First-principles data

formula, case, method, mean polar displacement of the anions from their fluorite sites [Å]
"cation–anion codoped Pca2₁ ZrO2 (Sc on 3.12% of cation sites, Cl on 1.56% of anion sites)", "no applied stress, one SQS realization with cell contents Zr31ScO63Cl", r²SCAN+rVV10, 0.296